DFT results

When a Mo atom occupying a Mg lattice site in wurtzite MgTe (on 1 of 24 sublattice sites) is calculated with DFT-LDA (remark: doubtful: it includes the strain energy of another functional's geometry), the substitution energy E_sub is 5.34 eV.

When an In atom occupying a Ge lattice site (site 3 of 3) in Ca5Ge3O [Fmmm, no. 69] (on 1 of 12 sublattice sites) is calculated with DFT-LDA (remark: doubtful: it includes the strain energy of another functional's geometry), the substitution energy E_sub is 0.49 eV.